r²SCAN run on TiPt2Al4 (R-3m), (11-20) surface plane, 10.7 Å slab (remark: doubtful) finished: surface energy = 1.6 J/m2
PBEsol run on Ru2IrCo4 (R3m), (11-20) surface plane, 5.2 Å slab finished: density of states within about 0.2 eV of the Fermi level = 1.401 states/eV per atom, spin polarisation near the Fermi level = -15.84 %, largest spin moment on one atom = 1.819 μB